Simulation summary

We ran r2SCANh on CuCd2AlSe4 in I-42m and found that its calculated minimum vertical gap between the valence and conduction bands is 1.65 eV, its crystallographic density D_x is 5.25 g cm⁻³ and its decomposition energy (negative if stable) is 15 meV per atom. We ran an optimally tuned hybrid (PBE-based, with a spin-orbit correction) on Rb3LaBr6 in No. 146 and found that its offset of the lowest direct gap above the band gap, calculated with the optimally tuned hybrid is 0.00 eV. We ran r2SCAN on Ga2Al4O9 in No. 12 and found that its clamped-ion permittivity ε_∞ computed with the r2SCAN functional is 3.21. We ran r2SCAN on KNaBa2F6 in No. 11 and found that its ΔE_f is -3.6 eV per atom. When Na3CaCoFe3O8 in No. 1 is calculated with r2SCAN, the ΔE_f is -1.8 eV per atom. We ran r2SCAN on TiNiCu in No. 107 and found that its magnetic moment is 0.0 μB/atom. When YW2Ga4 in No. 139 is calculated with r2SCAN, the magnetic moment is 0.0 μB/atom. When Pd3Pt3In2Ge in P-62m is calculated with r2SCAN, the mean atomic volume is 17 Å^3/atom. When NaGeB3 in R-3m is calculated with DD-RSH-CAM with spin-orbit coupling, the calculated DD-RSH-CAM minimum direct gap minus fundamental gap is 0.34 eV. When LiTlSe2 in No. 122 is calculated with PBE, the mean atomic volume is 28 Å^3/atom. We ran r2SCAN+D4 on LuOCl in P4/nmm and found that its crystallographic density D_x is 7.87 g cm⁻³ and its decomposition energy (negative if stable) is 60 meV per atom. When Ag3TaS4 in P-43m is calculated with r2SCAN+rVV10, the crystallographic density D_x is 4.83 g cm⁻³, the decomposition energy (negative if stable) is 34 meV per atom and the cohesive energy of the solid is 4.28 eV per atom.